First-principles data

SCAN gives LuScCl4Br2 (space group C2) (remark: doubtful: it includes the strain energy of another functional's geometry) a ΔE_f of -2.40 eV/atom.

r2SCAN meta-GGA gives the (11-20) surface of LiNbO2 (space group R3m) (8.7 Å film) an ionization energy of 3.14 eV.

DFT (PBEsol) predicts that neutral Co on the U site in UCoAs2 (space group P4/nmm) (32-atom simulation cell, with respect to the elemental phases) (remark: doubtful) has a defect formation enthalpy ΔH_f of 2.66 eV.

DFT (PBEsol) predicts that NiCu3Ru5 (space group Imm2) has a ΔE_f of 0.19 eV/atom.

r2SCAN meta-GGA gives the (001) surface of CrPd5Au6 (space group Immm) (11.9 Å film) (remark: not the ground state) a calculated band-gap energy of 0.00 eV.

r2SCAN+D3(BJ) gives a sheet of AgInP2Se6 (space group P-31c) (1 layer) a CBM depth below vacuum of 4.25 eV.

HISS gives a Cd atom occupying an In lattice site (10-fold site) in BaRh2In9 (space group P6/mmm) (site fraction 1/18) an electronic density of states near the Fermi level (within about 0.4 eV) of 0.186 states/eV per atom.

DFT (PBEsol) predicts that Ru6CoRhAl8 (space group Cmmm) has a cell volume per atom of 12.9 A^3/atom.

MS-B86bl predicts that a Bi atom occupying a Sb lattice site in Sr3BSbO3 (space group P63/mmc) (site fraction 1/6) has a calculated largest eigenvalue gap in the neighborhood of the Fermi level of 2.474 eV and a calculated gap between the highest occupied and lowest unoccupied levels of 2.474 eV.

SevenNet-l3i5 (machine-learned potential) gives a neutral O-site vacancy (site 2 of 4) in Ba2Ru3O10 (space group P-1) (30-atom simulation cell, with respect to the elemental phases) a defect formation enthalpy ΔH_f of 0.89 eV.

r2SCAN meta-GGA predicts that SrMgPd2 (space group R-3m) has a calculated band-gap energy of 0.00 eV.

r2SCAN meta-GGA predicts that neutral Sn on the Zr site (4-fold site) in Zr6AuSn2 (space group P31m) (cell size N_atoms = 27) has an electronic density of states near the Fermi level (within about 0.4 eV) of 0.784 states/eV per atom.

r2SCAN+SOC predicts that a Bi atom occupying an Al lattice site in D0c Pt3Al (site fraction 1/8) has an electronic density of states near the Fermi level (within about 0.4 eV) of 0.488 states/eV per atom.

HSE06 hybrid DFT gives the (010) surface plane of Zr2TiIr2In3 (space group Amm2) (6.4 Å thick film) an electronic density of states near the Fermi level (within about 0.2 eV) of 0.706 states/eV per atom.

N12 gives LaAuGe (space group P-6m2) an electronic density of states near the Fermi level (within about 0.2 eV) of 0.755 states/eV per atom and an average Fermi velocity of 2.898 10⁵ m/s.

PET-OMat-S (machine-learned potential) predicts that Nb3Ge2 (space group P4/mbm) has a ΔE_f of -0.43 eV/atom.

PET-OMat-S (machine-learned potential) predicts that Mg2Co3CuO6 (space group Pm) (remark: not the ground state) has a Debye temperature from elastic constants of 556.2 K.

HSE06 hybrid DFT predicts that a Ba atom occupying a Sc lattice site in scandium aluminate perovskite (site fraction 1/8) has a unit-cell edge length a of 5.252 angstrom, a b-axis length of 7.287 angstrom, a unit-cell parameter c of 5.018 angstrom, a doped-site bond distance d_avg, averaged over the 8 nearest neighbours of 2.526 angstrom and a change in average atomic volume of 3.811 %.

HSE12 gives the (010) surface plane of Sc3SiTe2 (space group C2/m) (6.0 Å thick film) (remark: doubtful: it includes the strain energy of another functional's geometry) a surface energy γ of 1.50 J m-2.

MS0 predicts that a Bi atom occupying an Ag lattice site in delafossite silver indium oxide (site fraction 1/7) has a net spin magnetic moment per cell of 1.926 μB.

PBEsol+D3(BJ) predicts that AlGaPSb (space group Pm) has an excess enthalpy over a mechanical mixture of Pmn21 Ga2PSb and Pmn21 Al2PSb of 2.662 meV/atom.

HSE12s predicts that the (010) surface plane of CuSnSbSe3 (space group P21/m) (4.0 Å thick film) (remark: doubtful: it includes the strain energy of another functional's geometry) has a surface energy γ of 0.15 J m-2.

r2SCAN meta-GGA gives a neutral Sn-site vacancy in orthorhombic cadmium orthostannate (cell size N_atoms = 28) an average displacement of first-nearest-neighbor atoms away from the defect site of 0.226 angstrom and a max. displacement of host atoms of 0.245 angstrom.

r2SCAN meta-GGA gives a neutral In-site vacancy in In3Al3PAs5 (space group R3) (cell size N_atoms = 24) an average displacement of first-nearest-neighbor atoms away from the defect site of -0.217 angstrom and a max. displacement of host atoms of 0.376 angstrom.

DFT (PBEsol) gives the (100) surface of CaRh2GaGe (space group I4mm) (4.2 Å film) a surface energy γ of 1.57 J m-2.

HSE12s+SOC predicts that a Co atom occupying a Ni lattice site in ZrNiB4 (space group Cmmm) (site fraction 1/4) has an electronic density of states near the Fermi level (within about 0.4 eV) of 0.197 states/eV per atom.

HSE06 hybrid DFT gives the (100) surface plane of Mg2ZnO3 (space group Cmc21) (4.9 Å thick film) a CBM depth below vacuum of 2.40 eV.

HISS gives a thin film exposing the (010) face of Mg2PtAg3O6 (~14 Å thick ({11-20} of the parent hexagonal lattice)) a calculated band-gap energy of 0.00 eV.

HSE06 hybrid DFT predicts that MgLa3Bi5 (space group P63/mcm) has an electronic density of states near the Fermi level (within about 0.4 eV) of 0.493 states/eV per atom.

DFT (PBEsol) gives the neutral O self-interstitial in Ba2CuTeO6 (space group I4/mmm) (cell size N_atoms = 30) an electronic density of states near the Fermi level (within about 0.4 eV) of 0.229 states/eV per atom, an electron spin polarization in an energy window around E_F of -26.15 %, a net spin magnetic moment per cell of 2.7 μB and a maximum local spin moment of 0.588 μB.

r2SCAN meta-GGA predicts that a W atom occupying a Mo lattice site (next to 2 Mo and 6 Ta) in Ta3Mo5 (space group P4/mmm) (site fraction 1/20) has an energy of substitution of 0.13 eV.

r2SCAN meta-GGA predicts that Ca substituting for Nb in NbRh3 (space group Pm-3m) (25% Ca) has a unit-cell edge length a of 3.896 angstrom, a doped-site bond distance d_avg, averaged over the 12 nearest neighbours of 2.824 angstrom and a change in average atomic volume of 2.341 %.